First-principles data

RPBE-D3//r2SCAN+rVV10 run on SiH2Cl2 adsorbed on fluorinated α-Al2O3(0001), with 5.1 terminal F and 5.1 bridging F per nm², coverage 0.73 per nm², reacted: split into SiH2Cl (on F) and Cl (on Al), 1 Si-Cl bond opened (remark: not checked against measurements; other products may be lower) finished: reactive chemisorption energy, gas-phase reference (negative = exothermic) = -0.69 eV